r2SCAN run on CuPt7O16 (P-1, triclinic) finished: enthalpy of formation = -0.61 eV atom⁻¹